Simulation summary

Formula  Space group  Case  measured  Functional  Remark  Result
AlB4N5  I-4m2  uniaxial strain ∥ [110]: +2%, transverse dimensions constant  -  r2SCAN meta-GGA  -  calculated smallest direct gap 4.170 eV
PtB2  Pmmn  -  -  r2SCAN meta-GGA  -  mean distance to the nearest neighbour 1.920 Å; lattice constant a 3.082 Å; lattice constant b 4.808 Å; lattice constant c 4.042 Å; mean distance from the Pt site to its 8 nearest neighbours 2.252 Å
HgIn4As4O  R3m  -  -  HSE06 hybrid DFT  -  calculated band gap 0.00 eV
Mg6IrRh2Cu3  C2/m  -  -  BLYP  -  density of states within about 0.4 eV of the Fermi level 0.353 states/eV per atom
RhCo4  R-3m  -  -  r2SCAN meta-GGA  -  density 9.674 g/cm³; mean distance to the nearest neighbour 2.491 Å; lattice constant a 2.557 Å; lattice constant c 30.81 Å; mean distance from the Rh site to its 12 nearest neighbours 2.581 Å
TiCuAl2  P4/mmm  -  -  HSE06 hybrid DFT  -  density of states within about 0.2 eV of the Fermi level 0.339 states/eV per atom; mean Fermi velocity 5.939 10⁵ m/s; shear modulus (Hill average) 78.60 GPa; Young's modulus (Hill average) 194.0 GPa; elastic constant C11 203.3 GPa; elastic constant C12 82.58 GPa
HfRhCuSi2  I-4m2  -  -  DFT-LDA  doubtful: it includes the strain energy of another functional's geometry  formation energy -0.72 eV per atom
Ti2GeN  P63/mmc  -  -  HSE03+SOC  -  density of states within about 0.2 eV of the Fermi level 0.410 states/eV per atom
CaZnCu  P4/nmm  -  -  MACE-MPA-0 (machine-learned potential)  -  bulk modulus 39 GPa
YGe3  Cmcm  -  -  HISS  -  calculated band gap 0.00 eV
GaAl4P2As3  Imm2  -  -  vdW-DF-cx  doubtful: it includes the strain energy of another functional's geometry  formation energy -0.47 eV per atom
PrAuSi  P63mc  -  -  HSE06 hybrid DFT  -  density of states within about 0.2 eV of the Fermi level 0.269 states/eV per atom; spin polarisation near the Fermi level 52.34 %; largest spin moment on one atom 2.013 μB
GeIBr2  C2/m  at a pressure of 4 GPa  -  r2SCAN+D3(BJ)  without LO-TO splitting  highest zone-center phonon frequency 334 cm⁻¹
ordered Ti0.5Hf0.5Ir  P4/mmm  -  -  DFT (PBEsol)  -  bulk modulus 237 GPa
VZnBr4  C2/m  on the lattice of VCdBr4  -  PBEsol+DMFT  -  largest lasting moment of a d shell in the paramagnet 2.996 μB; largest instantaneous moment of a d shell 3.082 μB
Mg8Cu2AlZn  P422  -  -  r2SCAN meta-GGA  -  density of states within about 0.4 eV of the Fermi level 0.341 states/eV per atom; highest zone-centre vibration of the computed cell 310.0 cm⁻¹; energy of mixing from Mg4CuZn and Mg4CuAl in the I422 structure 1.071 meV/atom
Ba2MnTeO6  Fm-3m  -  -  DFT (PBEsol)  not the ground state  lowest optical phonon at the zone centre (negative if imaginary) 102.1 cm⁻¹
ZnLa3O  Pm-3m  constrained to the MgLa3O lattice  -  HSE06 hybrid DFT  doubtful  density of states within about 0.2 eV of the Fermi level 0.571 states/eV per atom
Si5C3  R3m  +2% uniaxial strain along [0001]  -  non-SCC DFTB (tight binding)  doubtful: it relaxed to a cell whose proportions differ from the given one's by over 8%  volume 15.1 Å³ per atom
K2CdBr2Cl2  C2/m  under biaxial strain of -1.5% in the (001) plane  -  r2SCAN meta-GGA  -  energy relative to the unstrained cell 1.093 meV/atom; mean in-plane stress, positive in tension -0.384 GPa
2H-barium nickel trioxide  P63/mmc  -1% [0001] uniaxial strain  -  DFT (PBEsol)  without LO-TO splitting  highest zone-center phonon frequency 651 cm⁻¹
In7PAs6  R3m  -2% uniaxial strain along [11-20]  -  r2SCAN meta-GGA  -  lattice constant a 4.301 Å; lattice constant c 73.98 Å; density 5.473 g/cm³; mean distance to the nearest neighbour 2.613 Å; shortest distance from In to its first shell of neighbours 2.563 Å; longest distance from In to its first shell of neighbours 2.644 Å
orthorhombic germanium(II) sulfide  -  -0.8% [001] uniaxial strain  unstrained GeS (Pnma): band gap 1.8 eV (300 K)  r2SCAN+rVV10  -  calculated band gap 1.27 eV
LiYSTe  P3m1  -  -  LDA+SOC  without LO-TO splitting  highest zone-center phonon frequency 400 cm⁻¹